At the r2SCAN-D4/SMD//B3LYP-D4 with no outer waters and a literature proton hydration energy level, the aqueous half-reaction [TiOF(H2O)4]⁺ + e⁻ ⇌ [TiF(OH)2(H2O)3] (remark: the same calculation in ωB97M-V/SMD missed its lab check; the method's mean absolute error on like measurements is 0.26 V) shows a standard-state reduction potential referenced to SHE of -0.87 V.
At the PBE0-D3(BJ)/SMD//B3LYP-D4 with no outer waters and a literature proton hydration energy level, the half-reaction [PtCl(OH)3(H2O)2](aq) + 2 e⁻ ⇌ [PtCl(OH)3]²⁻(aq) + 2 H2O (remark: the same calculation in ωB97M-V/SMD missed its lab check; the method's mean absolute error on like measurements is 0.38 V) shows a standard-state reduction potential referenced to SHE of 0.47 V.
At the ωB97M-V/SMD//B3LYP-D4 with 12 explicit outer waters level, the 0/−1 couple [WOCl(OH)2(H2O)2]/[WCl(OH)4(H2O)]⁻ in water (remark: the method's mean absolute error on like measurements is 0.19 V) shows a standard-state reduction potential referenced to SHE of -0.91 V.